We ran DFT-PBEsol on tetragonal AlZr₂ (I4/mcm, #140) (on the lattice of Zr2Si) and found that its average DOS within approximately ±0.2 eV of the Fermi level is 0.993 states/eV per atom, its unscreened plasma energy averaged over polarisation directions is 4.044 eV, its ab-plane unscreened plasma frequency is 3.715 eV, its intraband plasma frequency ωp (E ∥ c) is 4.631 eV, its mean ρ0 × λ over crystal directions is 11.29 10⁻¹⁶ Ω m² and its bulk resistivity × MFP, basal plane is 13.24 10⁻¹⁶ Ω m². We ran PET-OMat-S (machine-learned potential) on KMoCl6 (R-3) and found that its lowest q = 0 optical phonon frequency ν_opt (minus sign if imaginary) is 38.44 cm^-1.